Simulation summary

DFT (LDA) predicts that rhombohedral Ag4In (R-3m, rhombohedral) has a formation energy of 0.04 eV per atom.
DFT (PBEsol) gives orthorhombic PdIn3 (Pmmn, orthorhombic) a formation energy of -0.22 eV per atom.
PET-OMat-S (machine-learned potential) gives tetragonal MnAu4CuGa2 (P4/mmm, tetragonal) (remark: not the ground state) a formation energy of -0.12 eV per atom.
SevenNet-l3i5 (machine-learned potential) gives monoclinic Lu2TaNbO8 (P2, monoclinic) a formation energy of -3.20 eV per atom.
DFT (r2SCAN) gives Co5Fe (Cmmm) a formation energy of -0.04 eV per atom.
DFT (r2SCAN) gives orthorhombic SrInSn4 (Immm, orthorhombic) a formation energy of -0.27 eV per atom.
TM gives rhombohedral Cu2TeBr6 (R-3, rhombohedral) (remark: doubtful: it includes the strain energy of another functional's geometry) a formation energy of -0.43 eV per atom.
DFT (LDA) predicts that tetragonal Sc6Ag2Ga3Sn (I4mm, tetragonal) (remark: doubtful: it includes the strain energy of another functional's geometry) has a formation energy of -0.53 eV per atom.
HSE06+D3(BJ) gives TiSn3S6Te2 (P3m1) (remark: doubtful: it includes the strain energy of another functional's geometry) a formation energy of -0.64 eV per atom.
rev-vdW-DF2 gives ZrV2C2 (Immm) (remark: doubtful: it includes the strain energy of another functional's geometry) a formation energy of -0.72 eV per atom.
SevenNet-0 (machine-learned potential) predicts that hexagonal NbCu3Al2 (P6_3/mmc, hexagonal) has a formation energy of -0.20 eV per atom.
MS-PBEl gives orthorhombic La3Cd2Sn2 (Immm, orthorhombic) (remark: doubtful: it includes the strain energy of another functional's geometry) a formation energy of -0.65 eV per atom.
DFT (LDA) gives HfGa2F8 (C2/m) a formation energy of -3.25 eV per atom.
SevenNet-0 (machine-learned potential) predicts that orthorhombic Na2PdF3Cl (Amm2, orthorhombic) has a formation energy of -1.87 eV per atom.
DFT (r2SCAN) predicts that trigonal Ni3Pd6Sn2Bi (P3m1, trigonal) has a formation energy of -0.20 eV per atom.
DFT (r2SCAN) predicts that trigonal Sn2Pb2SSe3 (P3m1, trigonal) has a formation energy of -0.41 eV per atom.
hybrid DFT (HSE06) gives V3C (Pnma) a formation energy of -0.45 eV per atom.
DFT (PBEsol) gives rhombohedral TaWZr2C4 (R-3m, rhombohedral) a formation energy of -0.67 eV per atom.
When GeS2 (phase not stated) is measured, the formation enthalpy is -125.4 kJ/mol (298 K). hybrid DFT (HSE06) predicts that GeS2 (Fd-3m) (remark: doubtful: it includes the strain energy of another functional's geometry) has a formation energy of -0.19 eV per atom.
DFT (PBEsol) gives monoclinic Pd2AgSn6 (C2/m, monoclinic) a formation energy of -0.25 eV per atom.
DFT (PBEsol) predicts that rhombohedral Fe4NiGa2 (R-3m, rhombohedral) has a formation energy of -0.20 eV per atom.
DFT (PBEsol) gives cubic Ba2LuRuO6 (Fm-3m, cubic) (relaxed from R-3) (remark: not the ground state) a formation energy of -2.59 eV per atom.
PET-OMat-S (machine-learned potential) gives Rh2CoRuAl4 (R-3m) a formation energy of -0.87 eV per atom.
SCAN predicts that trigonal InGaAsSb (P3m1, trigonal) has a formation energy of -0.23 eV per atom.
r2SCAN+D3(BJ) gives PbTeS4 (P2/m) a formation energy of -0.05 eV per atom.
hybrid DFT (HSE06) predicts that tetragonal Ir2GaB2 (I4/mmm, tetragonal) (remark: doubtful: it includes the strain energy of another functional's geometry) has a formation energy of -0.38 eV per atom.
rVV10 predicts that Ga2Sb2Se3Te3 (P2/m) has a formation energy of -0.20 eV per atom.
r2SCAN+rVV10 gives tetragonal Co3Rh5 (P4/mmm, tetragonal) (remark: doubtful: it includes the strain energy of another functional's geometry) a formation energy of 0.05 eV per atom.
DFT (PBEsol) predicts that orthorhombic LaAuSnS3 (Cmcm, orthorhombic) has a formation energy of -1.03 eV per atom.
MS-PBEl predicts that trigonal Nb2MoS2Se4 (P3m1, trigonal) (remark: doubtful: it includes the strain energy of another functional's geometry) has a formation energy of -0.75 eV per atom.
r2SCAN+D3(BJ) predicts that SnW3S3Se5 (P3m1) has a formation energy of -0.53 eV per atom.
DFT (PBEsol) gives Ti3TaRu3Co (P4mm) a formation energy of -0.57 eV per atom.